Calculated properties

At the B3LYP-D4/C-PCM level, the TS2 structure on the Ti–O cleavage pathway of Ti(OH)3-OTi(OH)3 (a molecular model of TiO2) reacting with HF in water (3 further explicit waters, etchant at 1 mol/L, a path on which the metal first binds the new group; at this point: 3 H transfers) shows a Ti–O distance to the leaving group of 1.898 Å and a magnitude of the imaginary vibrational frequency of 594 cm-1.

At the B3LYP-D4/C-PCM level, the second transition state in the aqueous cleavage of the Ti-O bond of Ti(OH)3-OTi(OH)3 (a cluster model of TiO2) by H3PO4 (3 further explicit waters, etchant at 1 mol/L, a path on which the metal first binds the new group; at this point: Ti-O forms) shows a Ti–O distance to the leaving group of 1.792 Å, a magnitude of the imaginary vibrational frequency of 65 cm-1, a Ti-O distance (forming bond) of 3.010 Å and an angle between the forming bond and the leaving-group bond of 85 degrees.

According to B3LYP-D4/C-PCM, the first intermediate (INT1) of the Ti(OH)3-OTi(OH)3 + HF2⁻ reaction in water (Ti–O bond cleavage, cluster model of TiO2) (3 further explicit waters, etchant at 1 mol/L, a path on which the metal first binds the new group; at this point: with the bond whole and a new group other than water on the metal) has a Ti–O distance to the leaving group of 1.819 Å, a titanium–fluorine distance in the new bond of 1.838 Å and an angle between the newly formed bond and the leaving-group bond of 97 degrees.

At the ωB97X-D3(BJ) level, the reaction of TiI4 with CH3OH to form Ti(CH3O)I3 and HI in the gas phase shows a d(Ti–O) of the new bond in the first product of 1.71 Å, a Ti-O Mayer BO (bond formed, product 1) of 1.19, a net atomic charge of Ti in the first product by Hirshfeld partitioning of 0.31 e, a newly formed H–I bond distance in product 2 of 1.61 Å and a H–I Mayer bond order in the second product (new bond) of 0.99.